Calculations on the reaction Ru(cymene)(tmm)* → Ru(cyclo[C(CH(CH3)2)CHCHC(CH2)CHCH])(tmm)* + H* on Ru(0001) (cymene: p-cymene, tmm: trimethylenemethane) with rev-vdW-DF2 (remark: this method puts whole depositions too far uphill) yield a ΔE_r (each adsorbed species calculated separately) of -3.26 eV.

Calculations on the reaction CH2CHO* → CH2CH* + O* on Mo(110) with RPBE//rev-vdW-DF2 (remark: not checked against measurements) yield a ΔE_r (each adsorbed species calculated separately) of -1.57 eV.

With optB88-vdW//r²SCAN+rVV10, we obtain for the reaction Mo(CO)6 → Mo(CO)5* + CO* at a full inhibitor layer of trichloro(propyl)silane (bound by Si(nPr)Cl3 → SiC3H7* + 3 Cl*; 1.3 per nm²), less one molecule per cell, on clean W(110) surface (1.48 nm² periodic slab model) (remark: not checked against measurements) a ΔE_rxn (separated reactants → adsorbed products) of -5.00 eV.

With rev-vdW-DF2//r²SCAN+rVV10, we obtain for the reaction O-[C5H15N2Si]* + HfCl4 → O-HfCl3* + [C5H15N2Si]Cl at a full inhibitor layer of tris(dimethylamino)(methyl)silane (bound by SiMe(NMe2)3 + H* → SiC5H15N2* + C2H7N; 1.4 per nm²) on OH-terminated amorphous SiO2 (4.1 OH nm⁻²) (1.45 nm² periodic slab model) (remark: not checked against measurements; one patch of a glass that a learned potential made; other bonds change too; the slab has a lower form) a ΔE_rxn (separated reactants → adsorbed products) of -0.75 eV and an energy of the separated products relative to the separated reactants of -0.15 eV.

With r²SCAN+rVV10//rev-vdW-DF2, we obtain for the reaction Ir(cod)* → Ir(cyclo[CCH2CH2CHCHCH2CH2CH])* + H* on Ir(211) (cod: 1,5-cyclooctadiene) (remark: this method puts whole depositions too far uphill) a ΔE_r (each adsorbed species calculated separately) of -0.75 eV.

With RPBE//r²SCAN+rVV10, we obtain for the reaction Cl* + H* → HCl(g) (recombinative desorption) at neighbouring atoms of two dimers in one row (Si-Cl and Si-H) on Si(001)-(2×1), bare except at the reaction site (2.36 nm² simulation cell) (remark: not checked against measurements) a ΔE_rxn (separated products) of 2.03 eV.

Calculations on the ligand transfer F* + GaCl3 → Cl* + GaFCl2, which hands Cl to a top Hf atom (originally bonded to 5 F and 3 O) on fluorinated monoclinic HfO2(-111), with 18.3 F per nm² (1.31 nm² cell) with RPBE//r²SCAN+rVV10 (remark: not checked against measurements; other bonds change too; the starting site has a lower form; the surface is metastable, as it has a lower form) yield a net reaction energy including product desorption, relative to the separated reactants of 0.89 eV, a reaction energy to the adsorbed products, referenced to the separated reactants, excluding desorption of 1.02 eV and a ΔE_des of the gaseous product of -0.13 eV.

Calculations on the reaction Ta((CH3)3CN)(N(CH3)2)2* → Ta((CH3)3CN)(N(CH3)2)* + N(CH3)2* on Si-terminated TaSi2(10-12) with optB88-vdW//rev-vdW-DF2 (remark: this method puts whole depositions too far uphill) yield a ΔE_r (each adsorbed species calculated separately) of -0.63 eV.